| formula | case | functional | remark | E_ads of the molecule (negative = bound) [eV] |
|---|---|---|---|---|
| Cl-covered m-HfO2(-111) (terminal: 2.3 nm⁻², bridging: 6.9 nm⁻²) | MoF6 adsorbed, slab cell with a surface area of 1.31 nm² | ωB97M-V//r²SCAN+rVV10 | not checked against measurements; includes the strain of a crowded layer | -0.33 |
| bare (100) face of TiN | MoO2Cl2 adsorbed on a full inhibitor layer of 2,2,6,6-tetramethyl-3,5-heptanedione (enol) (bound by Hthd → C11H19O2* + ½ H2; 1.7 per nm²), less one molecule per cell,, slab cell with a surface area of 1.78 nm² | rev-vdW-DF2//r²SCAN+rVV10 | not checked against measurements; its electronic state is in doubt | -4.06 |
| clean ruthenium (0001) surface | H2 adsorbed on a full inhibitor layer of benzaldehyde (bound by benzaldehyde → C7H5O* + ½ H2; 2.5 per nm²), slab cell with a surface area of 1.57 nm² | optB88-vdW//r²SCAN+rVV10 | r2SCAN+rVV10 missed its lab check on layers' densities and losses; includes a rearrangement of the surface | 0.00 |
| hydroxylated wurtzite ZnO(0001), with 5.6 bridging OH per nm² | HfCl4 adsorbed on a full inhibitor layer of (dimethylamino)trimethylsilane (bound by SiMe3(NMe2) + H* → SiC3H9* + C2H7N; 2.8 per nm²), 1.44 nm² cell | rev-vdW-DF2//r²SCAN+rVV10 | not checked against measurements; it binds more strongly between the inhibitors; the polar slab has an unscreened field | -0.29 |
| amorphous InGaZnO4 with 6.9 OH per nm², carrying the product of O-H* + MoOCl4 → O-MoOCl3* + HCl | H2 adsorbed, 1.16 nm² cell | r²SCAN+rVV10 | not checked against measurements; one patch of a glass that a learned potential made; the precursor's own reaction is doubtful; the reference surface relaxed to a lower form; the slab has a lower form | -0.12 |
| clean copper (111) surface | tricarbonyl(1,3-cyclohexadiene)ruthenium adsorbed on a full inhibitor layer of 3-hexyne (bound by hexyne → C6H9* + ½ H2; 2.7 per nm²), slab cell with a surface area of 1.48 nm² | optB88-vdW//r²SCAN+rVV10 | not checked against measurements | -0.65 |
| clean tungsten (110) surface | WOCl4 adsorbed on a full inhibitor layer of aniline (bound by aniline → C6H6N* + ½ H2; 2.7 per nm²), slab cell with a surface area of 1.48 nm² | optB88-vdW//r²SCAN+rVV10 | not checked against measurements; the adsorbed precursor is ionized, so this holds only at about one per cell | -1.89 |
| GaN(0001), with OH on three in four of the top Ga atoms and H2O on the rest | tricarbonyl(trimethylenemethane)ruthenium adsorbed, 1.05 nm² cell | HSE06-D3(BJ)//r²SCAN+rVV10 | not checked against measurements; the polar slab has an unscreened field; the slab has a lower form | -0.53 |
| amorphous MoO3 with 4.1 OH per nm² (a model of molybdenum's native oxide), carrying the product of MoOCl4 → MoOCl3* + Cl* | H2 adsorbed, 1.46 nm² cell | ωB97M-V//r²SCAN+rVV10 | not checked against measurements; one patch of a glass that a learned potential made; the precursor's own reaction is doubtful | -0.03 |
| amorphous SiO2 dried to 1.4 free OH per nm², with strained Si atoms exposed | (1-ethyl-1,4-cyclohexadiene)(ethylbenzene)ruthenium adsorbed, slab cell with a surface area of 1.45 nm² | HSE06-D3(BJ)//r²SCAN+rVV10 | not checked against measurements; a lower, reacted state exists; one patch of a glass that a learned potential made; the slab has a lower form | -1.12 |
| Cl/Si(100)-(2×1) at one Cl per dimer atom | tricarbonyl(trimethylenemethane)ruthenium adsorbed, slab cell with a surface area of 1.18 nm² | ωB97M-V//r²SCAN+rVV10 | not checked against measurements | -0.40 |
| Cu2O(100) with 5.6 bridging OH/nm² standing in for copper's native oxide, carrying the product of the reaction O-H* + MoOCl4 → O-MoOCl3* + HCl | H2 adsorbed, slab cell with a surface area of 1.43 nm² | rev-vdW-DF2//r²SCAN+rVV10 | not checked against measurements; the precursor's own reaction is doubtful | -0.09 |
| amorphous Al2O3 with 7.2 OH per nm² | MoCl5 adsorbed on a full inhibitor layer of butyltrihydroxysilane (bound by Si(nBu)(OH)3 + OH* → SiC4H11O3* + H2O; 3.6 per nm²), 1.11 nm² cell | optB88-vdW//r²SCAN+rVV10 | not checked against measurements; one patch of a glass that a learned potential made; the slab has a lower form | -0.68 |
| bare WC(0001), ending in W | bis(cyclopentadienyl)ruthenium adsorbed, 0.88 nm² cell | rev-vdW-DF2//r²SCAN+rVV10 | not checked against measurements; a lower, reacted state exists; the adsorbed molecule has a nearly broken bond | -2.11 |
| wurtzite CoO(0001) with 5.7 bridging OH per nm² (a model of cobalt's native oxide), carrying the product of Ru(dmbd)(CO)3 → Ru(dmbd)(CO)2* + CO | H2 adsorbed, slab cell with a surface area of 1.40 nm² | rev-vdW-DF2//r²SCAN+rVV10 | not checked against measurements; this method nearly closes the oxide's gap | -0.07 |
| β-Si3N4(0001) with 6.0 Cl and 6.0 NH per nm² | tetrakis(ethylmethylamido)hafnium adsorbed, 1.50 nm² cell | rev-vdW-DF2//r²SCAN+rVV10 | not checked against measurements | -0.59 |